Computed values

Compound & Space group & System & Method & Remark & Result \\
\hline
VTa$_2$NbC$_4$ & I$\bar{4}$m2 & - & DFT (PBEsol) & - & D(E) averaged from about 0.4 eV below to about 0.4 eV above E$_F$ 0.443 states/eV per atom \\
MnPdAl$_2$ & P4/mmm & - & AM05 & - & D(E) averaged from about 0.4 eV below to about 0.4 eV above E$_F$ 0.533 states/eV per atom; near-E$_F$ spin polarization -21.13 %; largest atomic spin magnetic moment 2.291 Bohr magnetons \\
Sc$_2$CrMnCSi$_2$ & Cm & - & r2SCAN meta-GGA & doubtful & volume 14.5 Å³/atom \\
Ti$_4$Mo & P2$_1$/m & (010) facet, 6.5 Å film & rev-vdW-DF2 & doubtful: it includes the strain energy of another functional's geometry & γ$_{surf}$ 2.16 J/m^2 \\
Ga$_8$N$_3$As$_4$Sb & P3m1 & Si on the As site (site 2 of 4), 8.33% Si & MGGAC & - & D(E) averaged from about 0.4 eV below to about 0.4 eV above E$_F$ 0.096 states/eV per atom \\
Zr$_2$BiAs & P6$_3$/mmc & - & rev-vdW-DF2 & - & D(E) averaged from about 0.4 eV below to about 0.4 eV above E$_F$ 0.357 states/eV per atom \\
Nb$_2$WReSe$_8$ & Pmm2 & neutral vacancy on the Se sublattice (site 3 of 4), 24-atom cell & rVV10 & - & D(E) averaged from about 0.4 eV below to about 0.4 eV above E$_F$ 0.545 states/eV per atom; net spin magnetisation per cell 0.000 Bohr magnetons; largest atomic spin magnetic moment 0.000 Bohr magnetons \\
InMnVF$_6$ & P312 & neutral vacancy on the F sublattice, 27-atom cell & HSE06 hybrid DFT & - & computed electronic gap between occupied and empty levels 0.125 eV; net spin magnetisation per cell 22 Bohr magnetons; largest atomic spin magnetic moment 4.441 Bohr magnetons \\